First-principles data

Task: estimate the PBE result for lead replacing tin (10-fold site) in PtAuSn₄ (space group No. 166) (1 out of 16).
Answer: ΔE_sub 0.27 eV

Task: estimate the PBEsol result for Ge substituting for Si (next to 4 Pd and 2 Pt) in PtPdSi2 (space group P4mm) (1 in 16) (remark: doubtful: it includes the strain energy of another functional's geometry).
Answer: ΔE_sub 0.43 eV

Q: What does LDA give for indium replacing magnesium in MgFeB₄ (space group No. 191) (1 out of 4) (remark: doubtful: it includes the strain energy of another functional's geometry)?
A: The ΔE_sub is 2.71 eV.

Q: What does r2SCAN give for lanthanum replacing thorium in ThOs₂B₂ (space group No. 70) (1 out of 6)?
A: The ΔE_sub is 0.16 eV.

Task: estimate the LDA result for lead replacing indium in ordered In₀.₅Ga₀.₅S₀.₅Se₀.₅ (space group No. 160) (1 out of 7) (remark: doubtful: it includes the strain energy of another functional's geometry).
Answer: ΔE_sub 1.61 eV

Task: estimate the r2SCAN result for phosphorus replacing selenium (site 4 of 5) in ordered ZrSnS₁.₅Se₂.₅ (space group No. 1) (1 out of 10) (remark: doubtful: it includes the strain energy of another functional's geometry).
Answer: ΔE_sub 2.12 eV

Task: estimate the PBEsol result for lead replacing indium (site 1 of 2) in InSc₂N₃ (space group No. 38) (1 out of 4).
Answer: ΔE_sub 2.27 eV

Task: estimate the PBEsol result for Al substituting for Mg in wurtzite MgO (space group P63mc) (1 in 18).
Answer: ΔE_sub 0.60 eV

Q: What does LDA give for antimony replacing germanium in GeSi₃C₃Sn (space group No. 156) (1 out of 4) (remark: doubtful: it includes the strain energy of another functional's geometry)?
A: The ΔE_sub is 0.98 eV.

Q: What does PBEsol give for Ta substituting for Ti (site 2 of 3) in TiSiC2 (space group P3m1) (1 in 9) (remark: doubtful: it includes the strain energy of another functional's geometry)?
A: The ΔE_sub is 0.70 eV.

Task: estimate the SevenNet-l3i5 (machine-learned potential) result for tungsten replacing molybdenum (site 2 of 2) in NbMo₃Se₈ (space group No. 44) (1 out of 6) (remark: doubtful: it includes the strain energy of another functional's geometry).
Answer: ΔE_sub 0.40 eV

Task: estimate the PBE result for bismuth replacing germanium (site 4 of 6) in Ge₆Si (space group No. 12) (1 out of 36).
Answer: ΔE_sub 1.20 eV

Task: estimate the LDA result for manganese replacing lithium in Na₂LiF₃ (space group No. 164) (1 out of 4) (remark: doubtful: it includes the strain energy of another functional's geometry).
Answer: ΔE_sub 5.79 eV

Task: estimate the MACE-MPA-0 (machine-learned potential) result for bismuth replacing selenium (site 4 of 10) in Cd₈Zn₃HgS₂Se₁₀ (space group No. 1) (1 out of 10).
Answer: ΔE_sub 1.87 eV

Task: estimate the PET-OMAD-S (machine-learned potential) result for gallium replacing silicon (site 3 of 5) in Sn₂Si₅Ge₇ (space group No. 8) (1 out of 15).
Answer: ΔE_sub -0.15 eV

Q: What does optB88-vdW give for iodine replacing sulfur in NbWS₂Se₂ (space group No. 187) (1 out of 8) (remark: doubtful: it includes the strain energy of another functional's geometry)?
A: The ΔE_sub is 1.95 eV.

Task: estimate the PBE+D3(BJ) result for Zr substituting for Hf in 1T-HfS2 (space group P-3m1) (1 in 9).
Answer: ΔE_sub 0.04 eV

Task: estimate the PBE result for hafnium replacing scandium in C15 ScAl₂ (1 out of 8) (remark: doubtful: it includes the strain energy of another functional's geometry).
Answer: ΔE_sub 0.14 eV

Q: What does AM05 give for copper replacing palladium in Pd₂Si (space group No. 225) (1 out of 16) (remark: doubtful: it includes the strain energy of another functional's geometry)?
A: The ΔE_sub is 1.31 eV.

Task: estimate the PBE result for Sn substituting for Ga (site 1 of 5) in Ga5AlP5As (space group Pm) (1 in 10) (remark: doubtful: it includes the strain energy of another functional's geometry).
Answer: ΔE_sub 1.60 eV

Task: estimate the PBE result for B substituting for Ge (site 1 of 3) in Ge3Si3N8 (space group Cc) (1 in 6).
Answer: ΔE_sub 0.64 eV

Q: What does PBE give for oxygen replacing nitrogen (4-fold site) in HgTiN₂ (space group No. 156) (1 out of 18)?
A: The ΔE_sub is -2.25 eV.

Task: estimate the SevenNet-l3i5 (machine-learned potential) result for C substituting for N (site 1 of 2) in β-Si3N4 (space group P63/m) (1 in 24).
Answer: ΔE_sub 3.70 eV

Task: estimate the SCAN result for potassium replacing strontium in Sr₂TiNbO₆ (space group No. 87) (1 out of 6) (remark: doubtful: it includes the strain energy of another functional's geometry).
Answer: ΔE_sub 1.57 eV